First-principles data

crystal, space group, case, method, remark, result
MgO, Fm-3m, "Al on Mg's site next to Ti on Mg's site, charge 0, spin 3/2, about C2v symmetry, nucleus: O with 5 Mg at 2.00 to 2.10 Å and 1 Ti at 2.23 Å, 2.23 Å from the atom with the most spin, mean of 2 alike, the higher in isotropic coupling's size of 2 such", r²SCAN on HSE06 geometries, in a test radical the isotropic part was over 25% off the all-electron value, isotropic hyperfine interaction with the oxygen-17 nucleus -7.78 MHz; anisotropic part b of the ¹⁷O hyperfine interaction (A∥ = a_iso + 2b) 1.11 MHz
4H-SiC, -, "pair made of the O interstitial and S at the C position (O_{i}–S_{C}), 4H polytype, charge +1, spin 1/2, on the quasi-cubic site of C, about C1 symmetry, nucleus: S with 4 Si at 2.17 to 2.30 Å, part of the defect, 5.59 Å from the atom with the most spin", DD-PBE0 on HSE06 geometries, this charge is never the stable one, ³³S quadrupolar coupling constant CQ 6.84 MHz; Voronoi spin population of the atom 0.001 electrons